Calculated properties

[SOGGA] Ta₂Nb₂VN₅ (space group P-6m2, no. 187), neutral vacant Nb site, supercell of 40 atoms: density of states within about 0.4 eV of the Fermi level = 0.246 states/eV per atom
[HISS] Mg₃ScZn₈ (space group P3m1, no. 156): density of states within about 0.4 eV of the Fermi level = 0.268 states/eV per atom
[r2SCAN] BaSrAl4 (space group F-43m), La substituting for Sr, 1 in 4: density of states within about 0.4 eV of the Fermi level = 0.466 states/eV per atom
[OFR2] Ba₃Fe₂ZnO₉ (space group P-3m1, no. 164), substitutional K on the Ba site (site 1 of 2), 1 out of 6: density of states within about 0.4 eV of the Fermi level = 0.277 states/eV per atom, spin polarisation near the Fermi level = -54.63 %, net spin moment of the cell = 13.26 μB, largest spin moment on one atom = 2.327 μB
[HSE06] FeBi₂O₆ (space group P4₂/mnm, no. 136): density of states within about 0.4 eV of the Fermi level = 0.148 states/eV per atom, spin polarisation near the Fermi level = -53.20 %, largest spin moment on one atom = 4.131 μB
[SOGGA] PdAgF₆ (space group P-1, no. 2), substitutional Cl on the F site (site 1 of 6), 1 out of 36 (remark: doubtful: the average over energy may be far from the value at the Fermi level itself, and can even change the other way): density of states within about 0.4 eV of the Fermi level = 0.567 states/eV per atom
[HSEsol] B2 YIn (space group Pm-3m), Ta substituting for Y, 1 in 16: density of states within about 0.4 eV of the Fermi level = 0.523 states/eV per atom
[PBEsol] LaAl₃Ge₂ (space group P6₃/mmc, no. 194), neutral vacant Ge site, supercell of 48 atoms: density of states within about 0.4 eV of the Fermi level = 0.445 states/eV per atom
[HSE06] Cu2Al3 (space group P-3m1): density of states within about 0.4 eV of the Fermi level = 0.211 states/eV per atom
[r2SCAN] MnAu₅Cu (space group P4/mmm, no. 123), neutral antisite Cu on the Au sublattice (11-fold site), supercell of 28 atoms: density of states within about 0.4 eV of the Fermi level = 0.255 states/eV per atom, spin polarisation near the Fermi level = -11.42 %, net spin moment of the cell = 19.07 μB, largest spin moment on one atom = 4.317 μB
[PBEsol] Ag₁₅In₄Bi (space group P4/mmm, no. 123), neutral vacant Ag site (site 2 of 6), supercell of 40 atoms: density of states within about 0.4 eV of the Fermi level = 0.324 states/eV per atom
[r2SCAN] Sc₂NbSi₂ (space group P4/mbm, no. 127), substitutional Hf on the Sc site, 1 out of 12: density of states within about 0.4 eV of the Fermi level = 0.723 states/eV per atom
[BEEF-vdW] VMo4Ge3 (space group C2/c), neutral Mo vacancy, 32-atom cell: density of states within about 0.4 eV of the Fermi level = 0.672 states/eV per atom
[HSE06] ScTiCu4Al2 (space group Fddd), neutral Cu vacancy, 32-atom cell: density of states within about 0.4 eV of the Fermi level = 0.243 states/eV per atom
[r2SCAN] Mg2Ge (space group P4/nmm), Cd substituting for Mg (12-fold site), 1 in 16: density of states within about 0.4 eV of the Fermi level = 0.227 states/eV per atom
[r2SCAN+D3(BJ)-ATM+SOC] La₂AgAl₇ (space group P-4m2, no. 115), neutral antisite La on the Al sublattice (site 2 of 5), supercell of 40 atoms: density of states within about 0.4 eV of the Fermi level = 0.375 states/eV per atom